Simulation summary

Crystal & Case & Method & Remark & Result \\
\hline
amorphous indium zinc oxide with an atomic In:Zn ratio of 2:1 & O atom (bonded to 4 In; 3.81 Å from the defect) at interstitial H (charge +1; as a hydroxyl; nearest metals In at 2.6 Å, In at 2.7 Å, In at 2.8 Å, In at 2.9 Å and In at 3.0 Å) & LAK on r2SCAN geometries & such values missed their lab check; a learned potential made the glass; the sign means little, as η is near 1 & nuclear quadrupole coupling constant C_Q of ¹⁷O 2.20 MHz \\
pristine monoclinic WO$_3$(001) & etch step CH3Cl(g) → CH3 (on 1 O) + Cl (on 1 W) (CH3Cl breaking its C-Cl bond), simulation cell with a 1.08 nm² cross-section parallel to the surface & ωB97M-V//r2SCAN+rVV10 & not checked against measurements & energy of reaction, separated reactants to product -0.25 eV \\
the aqueous oxidation of the Si-As bond of SiF3-AsH2 (a cluster model of arsenic-doped silicon) by HO2⁻ & 3 further explicit waters, etchant at 1 mol/L, multistep oxidation & ωB97M-V/SMD//B3LYP-D4 & this method missed its lab check & G$_{rel}$ of the reactant complex (RC) at 25 °C, with the infinitely separated reactants set to zero 23.5 kJ/mol; free energy of the adduct intermediate relative to the isolated reactants at 25 °C -50.1 kJ/mol; ΔG(isolated reactants → TS2) at 25 °C (As-O formation, Si-As and O-O cleavage and H transfer in TS2) -2.6 kJ/mol; G(product complex) − G(separated reactants) at 25 °C -452.1 kJ/mol \\
the reaction MoHCp(CO)3* → MoHCp(CO)2* + CO* on Mo(110) precovered with 11.4 O per nm² & 1.75 nm² cell & RPBE//rev-vdW-DF2 & a bond is so stretched that an adsorbate may be little more than its pieces; it may split as it lands; the layer has a lower arrangement that the search missed & E$_a$ from the adsorbed reactant 0.47 eV \\